Computed values

| Formula | Space group | Case | Method | Remark | Result |
|---|---|---|---|---|---|
| beta-gallium oxide | C2/m | Ti–vacancy defect pair (Ti_Ga–V_O), Ga site: 6-fold O coordination, mean distance 2.00 Å, O site: 3-fold Ga coordination, mean distance 1.87 Å, net moment 1 μB (q = +2) and 0 μB (q = +1), metastable geometry for q = +2 | DD-r2SCAN | one charge is never the lowest (negative U); the pair isn't bound at some charges; the host also self-traps holes; such barriers missed their lab check, and real ones can be far lower | Eb,p (classical, CC diagram, q = +1 before capture) 0.28 eV; Marcus activation energy for hole capture by the defect in charge state +1 0.18 eV |
| wurtzite aluminum nitride | P63mc | vacancy–vacancy defect pair (V_Al–V_N), net magnetization 0 μB (q = +2), 1 μB (q = +1) | HSE06 | the spin is unsure; may be a broken-symmetry spin state; the carrier moves to other atoms on the way, and a lower barrier may exist; the carrier changes its orbital on the way; such barriers missed their lab check, and real ones can be far lower | Eb,p (classical, CC diagram, q = +1 before capture) 0.23 eV; Marcus activation energy for hole capture by the defect in charge state +1 0.10 eV |
| ordered Hf0.5Zr0.5O2 | Pc | F dopant on an O site, O site, 1 Hf + 2 Zr neighbours at a mean 2.11 Å, net moment 0 μB at charge +1 and 1 μB at charge 0, metastable form at charge +1 | HSE06 | from an extrapolated curve; such barriers missed their lab check, and real ones can be far lower | classical activation energy for electron capture at charge +1, from the CC diagram 0.06 eV; Marcus barrier for electron capture in charge state +1 0.08 eV |
| 4H-silicon carbide | - | As–H defect pair (As_Si–H_i), Si site with quasi-cubic stacking, spin magnetic moments of 0 μB in the +2 charge state and 1 μB in the +1 charge state, with the +2 state in a metastable atomic configuration | HISS | one charge is never the lowest (negative U); the pair isn't bound at some charges; the carrier changes its orbital on the way; one vibration describes it poorly; such barriers missed their lab check, and real ones can be far lower | Eb,p (classical, CC diagram, q = +1 before capture) 0.33 eV |